First-principles data

When interstitial W in W5Si3 (No. 140) is calculated with r2SCAN (remark: not checked against measurements; its lowest form is W on Si's site plus Si interstitial; a lower path may exist; the path runs obliquely to this direction), the migration volume (in the basal plane) is 0.7 Å³, the Vineyard attempt frequency (in the basal plane) is 32 THz and the magnitude of the saddle's imaginary frequency (in the basal plane) is 1.8 THz. We ran r2SCAN on interstitial Si in WSi2 (No. 139) (remark: not checked against measurements) and found that its migration volume (in the basal plane) is 1.1 Å³, its Vineyard attempt frequency (in the basal plane) is 2.4 THz and its magnitude of the saddle's imaginary frequency (in the basal plane) is 2.9 THz. We ran r2SCAN on Pd–Al vacancy pair in AlPd (No. 198) (remark: not checked against measurements; the path runs obliquely to this direction) and found that its migration volume is -0.2 Å³, its Vineyard attempt frequency is 18 THz and its magnitude of the saddle's imaginary frequency is 2.9 THz.